ScRhAg2 [I4/mmm]
functional: DFT (PBEsol)
wavenumber of the lowest-lying optical phonon at the Brillouin zone centre (negative if imaginary): 113.4 cm-1
basal-plane resistivity due to electron-phonon scattering at 300 K: 15.67 micro-ohm cm
phonon-limited resistivity along the c axis at 300 K: 9.651 micro-ohm cm
electron-phonon mass enhancement parameter λ: 0.200
conduction-electron mean free path at 300 K: 15.18 nm

ordered AlP₀.₅Sb₀.₅ [Pmc2₁, no. 26], ε_biax = -1% in the (001) plane
functional: PET-OMat-S+D3(BJ) (machine-learned potential)
V/N: 24 Å³/atom

Al₂Co₃RhNi₂ [Fmmm, no. 69]
functional: AM05+SOC
magnetization M: 0.6 Bohr magnetons per atom

Ta3V3CN2 [P3m1]
functional: r2SCAN+SOC
formation energy: -0.8 eV per atom